DFT results

With DFT-PBEsol, we obtain for the AgPdHf$_4$(103) surface (space group No. 123) a γ$_{surf}$ of 1.84 J/m2.
With DFT-r2SCAN, we obtain for the (110) surface of cubic perovskite SrTaO3 (space group Pm-3m) a γ$_{surf}$ of 1.09 J/m2.
Calculations on the AlScY(021) surface (space group No. 63) with DFT-r2SCAN yield a γ$_{surf}$ of 1.38 J/m2.
With DFT-HSE06, we obtain for Al$_7$FeSi$_8$O$_{28}$ (space group No. 1) a calculated energy gap of 4.15 eV.
Calculations on the NbHfB$_3$(010) surface (space group No. 63) with DFT-r2SCAN yield a H adsorption energy (r2SCAN) of -1.09 eV, an adsorption energy of OH calculated with the r²SCAN functional of -2.121 eV and a r2SCAN adsorption energy of H relative to that of OH of 1.03 eV.
Calculations on Gd2NiRu3 (space group P63/mmc) with DFT-r2SCAN yield a mean specific surface energy of the Wulff polyhedron of 1.797 J/m2, a largest {hkl} Wulff area fraction of 26 %, a Wulff shape flatness of 1.13, a crystal elongation from the Wulff construction of 1, an ECS sphericity of 0.98 and an E$_{form}$ (5 nm NP) of -0.023 eV/atom.
With DFT-r2SCAN, we obtain for GaLi$_3$Cs$_2$O$_4$ (space group No. 72) a D$_{calc}$ of 4.70 g cm⁻³, an E$_{compound}$ − E$_{competing}$ phases of -26 meV/atom and a cohesive energy E$_c$ of 3.95 eV/atom.
With r2SCAN+rVV10, we obtain for SnCdAg$_2$Se$_2$S$_2$ (space group No. 7) a net magnetization of 0.00 μ_B/atom.
Calculations on ZnMg$_8$N$_6$ (space group No. 12) with DFT-r2SCAN yield an E$_f$ of -0.70 eV/atom.
Calculations on Sn$_2$O$_3$ (space group No. 14) with G₀W₀@r2SCAN (with r2SCAN's spin-orbit coupling added) yield a calculated direct bandgap E$_g$,dir (G0W0 with SOC) of 3.25 eV and a calculated energy of the minimum direct gap above E$_g$ in G₀W₀ with SO coupling of 0.02 eV.
Calculations on the Sn$_3$GaZr$_5$(11$\bar{2}$0) surface (space group No. 193) with DFT-r2SCAN yield a workfunction of 4.03 eV.
Calculations on Rh$_8$ScLuB$_8$ (space group No. 115) with DFT-r2SCAN yield a calculated energy gap of 0.00 eV.
Calculations on the Al$_2$CuO$_4$ spinel(110) surface with DFT-r2SCAN (remark: may be polar) yield a γ$_{surf}$ of 1.86 J/m2.
Calculations on the (011) surface of Ca6Pd5 (space group Immm) with RPA, on RPBE's structures yield an E$_{ads}$(H) from the RPA of -0.49 eV, a RPA adsorption energy of CO of -0.67 eV and a RPA adsorption energy of H relative to that of CO of 0.17 eV.
With DFT-r2SCAN, we obtain for C$_3$As$_4$ (space group No. 215) (no spin) an E$_f$ of 0.87 eV/atom.
With DFT-r2SCAN, we obtain for Ni$_2$Co$_7$ (space group No. 162) a bulk modulus K of 218 GPa.
With DFT-r2SCAN, we obtain for RuS (space group F-43m) a D$_{calc}$ of 6.39 g cm⁻³, a cohesive energy E$_c$ of 4.88 eV/atom and a D(E$_F$) of 0.755 per eV per atom.
Calculations on CoFe$_4$ (space group No. 12) (elements: metals) with DFT-r2SCAN yield a formation energy E$_f$ of the most favorable swap defect between two different elements of 0.01 eV.
With DFT-r2SCAN, we obtain for Li7TaO6 (space group R3) a bulk modulus K of 103 GPa.
Calculations on K$_{16}$Na$_{16}$GeO$_{48}$Te$_{15}$ (space group No. 143) with DFT-r2SCAN yield an average volume per atom of 18.1 Å³ per atom.
Calculations on the NiTa$_{11}$Si$_{24}$(010) surface (space group No. 5) (no spin) with DFT-r2SCAN yield a γ$_{surf}$ of 2.15 J/m2.
Calculations on FeY$_6$Sb$_2$ (space group No. 189) with DFT-r2SCAN yield an E$_f$ of -0.64 eV/atom.
With DFT-r2SCAN, we obtain for the Zn$_3$AuSr$_4$(001) surface (space group No. 25) a r²SCAN adsorption energy E$_{ads}$ of molecularly adsorbed N$_2$ of -0.40 eV.
Calculations on the TaTi$_5$C$_5$(10$\bar{1}$) surface (space group No. 8) with DFT-r2SCAN yield a γ$_{surf}$ of 2.08 J/m2.